First-principles data

NbW3S8 (Pm), sheet, 1 layer | r2SCAN (remark: doubtful: it includes the strain energy of another functional's geometry) | E_f: -0.98 eV atom⁻¹
Ti2TaB6 (P-31m), neutral H interstitial, 27-atom cell, from the pure elements | HSE06 (remark: doubtful: it includes the strain energy of another functional's geometry) | formation enthalpy: 2.15 eV